Simulation summary

formula; system; functional; remark; result
gas-phase reaction Al(CH3CH(CH3)O)(CH3)2 + SiF(OSiH3)3 → Al(CH3)2F + Si(OSiH3)3(OCH(CH3)2); "second reactant: a molecular model of a fluoride; surface modeled: silica"; r2SCAN-D4//ωB97X-D3(BJ); "not checked against measurements; the pair has a much lower bound form, so the molecule may stay on the site instead"; reaction enthalpy at 298 K -20.3 kJ/mol
the gas-phase reaction CoBr2 + H2 → CoHBr + HBr; -; ωB97M(2)//PBE0-D3(BJ); not checked against measurements; reaction enthalpy at 298 K 167.2 kJ/mol
protolysis reaction ScCl3(g) + CH3CH(CH3)OH(g) → Sc(CH3CH(CH3)O)Cl2(g) + HCl(g); -; PW6B95-D3(BJ)//ωB97X-D3(BJ); the same calculation in ωB97M-V missed its lab check on transition metals' reaction enthalpies; reaction enthalpy at 298 K 8.5 kJ/mol
gas-phase reaction Al(N(CH3)2)2(Me-amd) → Al(N(CH3)2)2 + Me-amd; Me-amd: N,N'-dimethylacetamidinate; ωB97M-V//PBE0-D3(BJ); not checked against measurements; reaction enthalpy at 298 K 499.3 kJ/mol
gas-phase reaction Ge(OEt)2 → Ge(OH)(OEt) + C2H4; -; r2SCAN-D4//PBE0-D3(BJ); not checked against measurements; reaction enthalpy at 298 K 61.7 kJ/mol
the gas-phase protolysis MoCl4 + (CH3)3CNH2 → Mo((CH3)3CNH)Cl3 + HCl; -; PW6B95-D3(BJ)//ωB97X-D3(BJ); the same calculation in ωB97M-V missed its lab check on transition metals' reaction enthalpies; reaction enthalpy at 298 K 11.1 kJ/mol
the gas-phase reaction Ge(OiPr)2 → Ge(OH)(OiPr) + propene; -; CCSD(T)//PBE0-D3(BJ); not checked against measurements; reaction enthalpy at 298 K 58.8 kJ/mol
the gas-phase reaction BiH2(OEt) → BiH2(OH) + C2H4; -; ωB97M(2)//PBE0-D3(BJ); not checked against measurements; reaction enthalpy at 298 K 65.1 kJ/mol
gas-phase reaction cyclo[C(CH(CH3)2)CH2CH2C(CH3)CHCH] → cyclo[C(CH(CH3)2)CHCH2C(CH3)CHCH] + H; -; PBE0-D3(BJ); not checked against measurements; "reaction enthalpy at 298 K 297.3 kJ/mol; reaction entropy at 298 K and 1 bar 117 J/(mol K)"
gas-phase reaction S(NMe2)2 → SH(NMe2) + MeN=CH2; -; ωB97M-V//PBE0-D3(BJ); not checked against measurements; "reaction enthalpy at 298 K 60.6 kJ/mol; Gibbs energy of reaction at 298 K and 1 bar 8 kJ/mol; Gibbs energy of reaction at 500 K and 1 bar -29 kJ/mol; Gibbs energy of reaction at 700 K and 1 bar -66 kJ/mol"
gas-phase reaction ZrMe4 + NH3 → ZrMe3(NH2) + CH4; -; CCSD(T)//PBE0-D3(BJ); not checked against measurements; reaction enthalpy at 298 K -116.8 kJ/mol
ligand-exchange pathway from Ta(CH3O)5 + AlH3 to TaH(CH3O)4 + AlH2(CH3O) in the gas phase; -; ωB97M-V//ωB97X-D3(BJ); not checked against measurements; "reaction enthalpy at 298 K -9.7 kJ/mol; Gibbs energy of reaction at 100 °C and 1 bar -19.5 kJ/mol; Gibbs energy of reaction at 200 °C and 1 bar -22.2 kJ/mol; Gibbs energy of reaction at 300 °C and 1 bar -24.8 kJ/mol; Gibbs energy of reaction at 400 °C and 1 bar -27.4 kJ/mol"
gas-phase reaction Si(NMe2)3(NiPr2) → SiH(NMe2)3 + iPrN=CMe2; -; ωB97M-V//PBE0-D3(BJ); not checked against measurements; "reaction enthalpy at 298 K 126.7 kJ/mol; Gibbs energy of reaction at 298 K and 1 bar 59 kJ/mol; Gibbs energy of reaction at 500 K and 1 bar 15 kJ/mol; Gibbs energy of reaction at 700 K and 1 bar -29 kJ/mol"
gas-phase reaction CH2NCCH → CH2N + CHC; -; optB88-vdW//PBE0-D3(BJ); not checked against measurements; reaction enthalpy at 298 K 456.5 kJ/mol
gas-phase reaction SiCl3(NHiPr) → SiHCl3 + HN=CMe2; -; PBE0-D3(BJ); not checked against measurements; "reaction enthalpy at 298 K 162.4 kJ/mol; reaction entropy at 298 K and 1 bar 169 J/(mol K)"
gas-phase reaction SiH3(nBu) → SiH2 + butane; -; CCSD(T)//PBE0-D3(BJ); -; reaction enthalpy at 298 K 219.1 kJ/mol